Crystal	Symmetry	Case	Method	Remark	Result	measured
1T-HfS$_2$	-	uniaxial strain ∥ [1$\bar{1}$00]: +1%	PBE+D3(BJ)	-	unit-cell parameter a 3.624 angstrom; lattice parameter c 5.746 angstrom; crystallographic density D$_x$ 6.202 g/cm3; average nearest-neighbor distance 2.536 angstrom; shortest center-to-vertex distance in the Hf coordination polyhedron 2.536 angstrom; maximum first-shell Hf–neighbour separation r$_{max}$ 2.544 angstrom	unstrained HfS2 (P-3m1): density 6.03 g/cm³; unstrained HfS2 (hexagonal, P-3m1): a = 3.63, c = 5.86 Å
ordered HfSn$_{0.5}$Si$_{0.25}$Ge$_{0.25}$O$_4$	Pmmm	uniaxial strain ∥ [010]: -0.5%	GGA-PBEsol	-	calculated band gap E$_g$ 1.72 eV	-
ScPb2SbO6	Fm-3m	-	r2SCAN+rVV10	doubtful: it includes the strain energy of another functional's geometry	ΔH$_f$ -2.16 eV per atom	-
SnSiO4	Pc	+1% biaxial strain in the (001) plane	LDA	doubtful	reciprocal of the direction-averaged inverse hole effective mass 4.551 m_0	-